According to r²SCAN+rVV10, Rb2LiInI6 [No. 225] has a magnetic moment of 0.00 μB per atom. According to r²SCAN, Ti6CuZn2 [No. 139] has a magnetic moment of 0.00 μB per atom. According to r²SCAN, NaCd3 [No. 225] has a magnetic moment of 0.00 μB per atom. At the r²SCAN level, AcPt2Al3 [No. 12] shows a magnetic moment of 0.00 μB per atom. According to r²SCAN, SrNiF4 [No. 36] has a magnetic moment of 0.00 μB per atom. At the r²SCAN level, YPaPt2 [Pmma] shows a magnetic moment of 0.00 μB per atom. At the r²SCAN+rVV10 level, Ba3P14 [No. 164] shows a magnetic moment of 0.00 μB per atom. At the r²SCAN+U+rVV10 level, BaMnF4 [No. 36] shows a magnetic moment of 0.00 μB per atom. According to r²SCAN+rVV10, ReMn6N2H7 [No. 225] has a magnetic moment of 0.00 μB per atom. According to r²SCAN, Na5InS4 [No. 23] has a magnetic moment of 0.00 μB per atom. At the r²SCAN+rVV10 level, Ba4CaCdBi4 [I222] shows a magnetic moment of 0.00 μB per atom. According to GGA-PBE, Cs2Cu2ZrTe4 [No. 132] has a magnetic moment of 0.00 μB per atom. At the r²SCAN level, Hf3N4 [No. 62] shows a magnetic moment of 0.00 μB per atom. At the r²SCAN level, CrMn [No. 129] shows a magnetic moment of 0.00 μB per atom. At the r²SCAN+D4 level, Ag4SO4 [No. 216] shows a magnetic moment of 0.00 μB per atom. According to r²SCAN, GdFeO3-type LaTiO3 has a magnetic moment of 0.00 μB per atom. Experimentally, LaTiO3 (phase not stated) has a saturation moment per atom of 0.0014 μB (polycrystal, 4.2 K, weak ferromagnet, approximate value). At the r²SCAN+rVV10 level, Ac2NiPdO6 [No. 14] shows a magnetic moment of 0.00 μB per atom. According to r²SCAN+rVV10, AuScF6 [No. 63] has a magnetic moment of 0.00 μB per atom. According to r²SCAN+U, V2O5 [No. 216] has a magnetic moment of 0.00 μB per atom. At the r²SCAN level, Fe2GeSe5 [C2] shows a magnetic moment of 0.00 μB per atom. At the r²SCAN level, Ni3HgN [No. 221] shows a magnetic moment of 0.00 μB per atom. According to r²SCAN, UPtGe [No. 62] has a magnetic moment of 0.00 μB per atom. At the r²SCAN level, Li3N [Pm-3m] shows a magnetic moment of 0.00 μB per atom. At the GGA-PBE level, RbSnBi [P63mc] shows a magnetic moment of 0.00 μB per atom. At the HSE level, BeMn2O4 [No. 62] shows a magnetic moment of 0.57 μB per atom. At the r²SCAN level, HfFe6Ga6 [No. 71] shows a magnetic moment of 1.07 μB per atom. At the r²SCAN level, Ba2NiMn2O5 [No. 119] shows a magnetic moment of 0.00 μB per atom. At the r²SCAN level, TcRhSi2 [Pmn21] shows a magnetic moment of 0.00 μB per atom. At the r²SCAN+rVV10 level, Tl3Be2Br11 [C2] shows a magnetic moment of 0.00 μB per atom. At the r²SCAN+rVV10 level, Na5Li4Bi5S12 [No. 156] shows a magnetic moment of 0.00 μB per atom. According to r²SCAN, NiRu3Rh2 [No. 189] has a magnetic moment of 0.12 μB per atom. At the PBE+U level, MnTeO4 [No. 109] shows a magnetic moment of 0.76 μB per atom.